Compound; Symmetry; System; Functional; Electron work function [eV]; experimental value
Nb₂CoOsSn₂ (1 0 3); I4̄2d, #122; -; r2SCAN; 4.2; -
AcCuAs₂ (1 0 3); I4/mmm, #139; -; r2SCAN+rVV10; 3.4; -
CoNi₆N (011̄2); R3̄, #148; -; r2SCAN; 4.5; -
Y₃Cu₄Si₄ (1 1 4); Immm, #71; -; r2SCAN; 3.9; -
NiIr₃Si₂ (2 1 0); P4̄m2, #115; no spin; r2SCAN; 5.0; -
CoPtP (3 0 2); Pnma, #62; no spin; r2SCAN; 5.1; -
Ti3O5; C2/m; (10-3) surface; r2SCAN; 3.4; -
Ta₁₅C₁₃ (1 3 3); C2/m, #12; -; r2SCAN; 3.6; -
MgCoGa4; Pmma; (211) surface, no spin; r2SCAN+rVV10; 4.3; -
TaNb₄S₄ (1 2 0); I4/m, #87; -; PBEsol; 3.8; -
Ta4C5; I4/m; (001) surface; r2SCAN; 4.6; -
Ta (tantalum); Im3̄m, #229; (1 1 0) surface; r2SCAN+rVV10; 5.0; work function 4.8 eV (bcc, single crystal, (110) face, thermionic emission)
PtAl₃ (0 4 1); Cmcm, #63; -; r2SCAN; 4.1; -
Ca₂NiSi₃ (0 0 1); Pmmn, #59; no spin; PBEsol; 2.1; -
HfAl₂ (1 1 6); I4₁/amd, #141; -; r2SCAN; 4.4; -
CsZr₁₄Ga₄Si₈Bi₂ (0 0 1); Immm, #71; -; r2SCAN; 1.9; -
NbW₂B (1 0 1); Cmcm, #63; -; PBEsol; 4.7; -
η-AuSn₄ (0 1 0); Ccce, #68; -; r2SCAN; 4.0; -
Sc₂NiRu (3 3 1); Fm3̄m, #225; -; r2SCAN; 3.7; -
ZrTc; Pm-3m; (111) surface; r2SCAN; 3.8; -
pyrite-type platinum diantimonide (1 1 1); -; -; r2SCAN+rVV10; 4.6; -
Fe3NiAl4; Pmma; (102) surface; r2SCAN; 4.1; -
NiRhPt₂ (1 0 2); P4/mmm, #123; -; r2SCAN; 5.2; -
Rh₂GaAl (2 1 0); Fm3̄m, #225; -; r2SCAN; 4.5; -